{"compound": "cubic MgPtSi", "space_group": "F-43m", "method": "HSE", "mean density of states in a window of roughly ±0.2 eV centred on EF [states/eV per atom]": 0.373, "average Fermi velocity [10⁵ m/s]": 10.53, "Hill shear modulus [GPa]": 29.71, "VRH-averaged elastic modulus E [GPa]": 82.39, "C11 [GPa]": 162.8, "C12 [GPa]": 100.3}
{"compound": "triclinic Be2Al2Si2P5N", "space_group": "P1", "system": "uniaxial [100] strain of -3.6%, laterally clamped", "method": "GGA-PBEsol", "remark": "without LO-TO splitting", "highest phonon wavenumber at q = 0 (without LO–TO splitting) [cm⁻¹]": 718}